Simulation summary

r²SCAN on r²SCAN+rVV10 geometries predicts that a Si atom (bonded to 2 Si and 2 Ti of the surface) of reacted SiCl2 (split into Si (on Si and Ti) and 2 × Cl (on Ti)) on pristine (001) facet of C54-type TiSi2 (coverage 0.64 per nm²) (remark: the thin slab distorts; the surface is metastable, as it has a lower form; other products may be lower) has a ground-state QTAIM charge of Si of -0.05 e, a final-state Bader charge of Si, including the core-hole charge of -1.23 e and a Bader electrons gained by the adsorbate upon core-hole creation (overestimates the charge transfer) of 2.19.
DFT-r2SCAN predicts that a cobalt-on-silicon substitution in 4H-silicon carbide (4H polytype, charge +1, on the Si site with 4 C at 1.89 to 1.90 Å, atom: Si with 4 C at 1.87 to 1.91 Å, 3.1 Å from the defect) has a Si Bader charge q (ground state) of 2.71 e and a change in Si Bader charge relative to the perfect crystal of -0.02 e.
r²SCAN on r²SCAN+rVV10 geometries predicts that a surface Si atom (bonded to 3 N, and to Cl of the adsorbate; 0.3 Å below the adsorbate-free surface's top heavy atom; Si-N 1.70 to 1.76 Å, Si-adsorbate Cl 2.08 Å; one of 2 alike) beside intact adsorbed Si2Cl6 on bare β-Si3N4(0001) (coverage 0.67 per nm²) (remark: the surface is metastable, as it has a lower form; partly dissociated, with a bond stretched by over 18%; at best metastable, as a reacted form is lower) has a ground-state QTAIM charge of Si of 3.04 e, a final-state Bader charge of Si, including the core-hole charge of 2.85 e and a spread of the Si 2p3/2 initial-state shifts across like atoms (highest minus lowest) of 0.05 eV.
r²SCAN on r²SCAN+rVV10 geometries predicts that a Si atom (bonded to 2 H and 2 N, and to O of the surface) of intact adsorbed SiH2(NMe2)2 on hydroxylated monoclinic HfO2(-111) surface (2.3 terminal OH/nm², 2.3 bridging OH/nm²) (coverage 0.76 per nm²) (remark: a bond of the surface opens) has a ground-state QTAIM charge of Si of 2.97 e, a final-state Bader charge of Si, including the core-hole charge of 2.59 e and a Bader electrons gained by the adsorbate upon core-hole creation (overestimates the charge transfer) of 0.32.
DFT-r2SCAN predicts that Si on N's site at the coherent twin boundary through the cations on (111) in ZrN (Fm-3m) has a Bader charge of Si at the site nearest the fault plane of -1.68 e, a nearest-neighbour distance of Si at the site closest to the fault plane of 2.444 Å, a QTAIM charge of Si at a site remote from the fault of -1.73 e, a shortest interatomic distance to Si at a site far from the fault of 2.437 Å and a relaxation volume far from the fault of 13.8 Å^3.
r²SCAN on r²SCAN+rVV10 geometries gives a surface Si atom (bonded to N and 2 Si, and to N of the adsorbate; 1.2 Å below the adsorbate-free surface's top heavy atom) beside reacted NF3 (split into N (on Si) and 3 × F (on Si)) on Si(100)-(2×1) with one NH2 and one H coadsorbed on each dimer in a non-alternating arrangement along the row (coverage 0.85 per nm²) (remark: other products may be lower) a ground-state QTAIM charge of Si of 1.75 e and a final-state Bader charge of Si, including the core-hole charge of 0.85 e.